## palladium bismuth antimonide (PdBiSb) (space group P2₁3)
r²SCAN results
electric field gradient (EFG) Vzz at palladium nuclei: -0.98 ×10²¹ V/m²
EFG asymmetry (Pd): 0.00
magnitude of the Pd quadrupole coupling constant: 15.6 MHz
position of the highest-frequency peak in the palladium NQR spectrum: 4.67 MHz
electric field gradient (EFG) Vzz at bismuth nuclei: 12.6 ×10²¹ V/m²
EFG asymmetry (Bi): 0.00

## BaAg₆Zn₆ intermetallic (space group Immm)
r²SCAN results
electric field gradient (EFG) Vzz at barium nuclei: 4.66 ×10²¹ V/m²
EFG asymmetry (Ba): 0.23
magnitude of the Ba quadrupole coupling constant: 26.6 MHz
position of the highest-frequency peak in the barium NQR spectrum: 13.4 MHz

## spinel ZnMn₂O₄
r²SCAN+U results
electric field gradient (EFG) Vzz at zinc nuclei: -1.15 ×10²¹ V/m²
EFG asymmetry (Zn): 0.30
magnitude of the Zn quadrupole coupling constant: 3.41 MHz
position of the highest-frequency peak in the zinc NQR spectrum: 1.00 MHz
electric field gradient (EFG) Vzz at manganese nuclei: 1.71 ×10²¹ V/m²
EFG asymmetry (Mn): 0.34

## AgAu5 (space group Amm2)
r²SCAN results
electric field gradient (EFG) Vzz at silver nuclei: 2.31 ×10²¹ V/m²
EFG asymmetry (Ag): 0.46

## Ba(AsF6)2 (space group P-1)
r²SCAN+rVV10 results
electric field gradient (EFG) Vzz at barium nuclei: -1.14 ×10²¹ V/m²
EFG asymmetry (Ba): 0.95
magnitude of the Ba quadrupole coupling constant: 6.52 MHz
position of the highest-frequency peak in the barium NQR spectrum: 3.72 MHz
electric field gradient (EFG) Vzz at arsenic nuclei: -1.85 ×10²¹ V/m²
EFG asymmetry (As): 0.69

## bismuth nickel rhodium oxide (Bi₂NiRhO₈) (space group P2/m)
r²SCAN+U results
electric field gradient (EFG) Vzz at bismuth nuclei: 22.2 ×10²¹ V/m²
EFG asymmetry (Bi): 0.94
magnitude of the Bi quadrupole coupling constant: 227 MHz
position of the highest-frequency peak in the bismuth NQR spectrum: 34.9 MHz
electric field gradient (EFG) Vzz at nickel nuclei: -5.50 ×10²¹ V/m²
EFG asymmetry (Ni): 0.02

## europium nickel phosphide (EuNi₅P₃) (space group Cmcm)
r²SCAN results
electric field gradient (EFG) Vzz at europium nuclei: 2.40 ×10²¹ V/m²
EFG asymmetry (Eu): 0.03
magnitude of the Eu quadrupole coupling constant: 52.3 MHz
position of the highest-frequency peak in the europium NQR spectrum: 15.7 MHz

## Nd(OH)₃ (space group P6₃/m)
r²SCAN results
electric field gradient (EFG) Vzz at oxygen nuclei: 13.0 ×10²¹ V/m²
EFG asymmetry (O): 0.05
magnitude of the O quadrupole coupling constant: 8.06 MHz
position of the highest-frequency peak in the oxygen NQR spectrum: 2.42 MHz
electric field gradient (EFG) Vzz at hydrogen nuclei: 4.56 ×10²¹ V/m²
EFG asymmetry (H): 0.01

## K₃AsBr₆ (space group P2₁/c)
r²SCAN+rVV10 results
electric field gradient (EFG) Vzz at arsenic nuclei: 1.11 ×10²¹ V/m²
EFG asymmetry (As): 0.07
magnitude of the As quadrupole coupling constant: 8.35 MHz
position of the highest-frequency peak in the arsenic NQR spectrum: 4.18 MHz

## Nb₁₂WSn₃ intermetallic (space group Pmmm)
r²SCAN results
electric field gradient (EFG) Vzz at tungsten nuclei: -4.74 ×10²¹ V/m²
EFG asymmetry (W): 0.00

## La₁₀RuAl₃ intermetallic (space group P6₃/mmc)
r²SCAN results
electric field gradient (EFG) Vzz at ruthenium nuclei: 5.60 ×10²¹ V/m²
EFG asymmetry (Ru): 0.00
magnitude of the Ru quadrupole coupling constant: 62.3 MHz
position of the highest-frequency peak in the ruthenium NQR spectrum: 18.7 MHz
electric field gradient (EFG) Vzz at aluminum nuclei: 1.38 ×10²¹ V/m²
EFG asymmetry (Al): 0.53

## CrTi3S6 (space group P-31c)
r²SCAN results
electric field gradient (EFG) Vzz at chromium nuclei: -1.10 ×10²¹ V/m²
EFG asymmetry (Cr): 0.00
magnitude of the Cr quadrupole coupling constant: 4.00 MHz
position of the highest-frequency peak in the chromium NQR spectrum: 2.00 MHz
electric field gradient (EFG) Vzz at sulfur nuclei: 2.90 ×10²¹ V/m²
EFG asymmetry (S): 0.59